First-principles data

At the DFT-HSE06 level, near-interfacial oxygen vacancy in the SiO2/Si(110) system (a-SiO2 side, 4.7 Å from interface 2, site with 2 Si nearest neighbors) (remark: one site in one model; shallow levels aren't counted) shows a stable charge across the gap of Si of 0.00 e.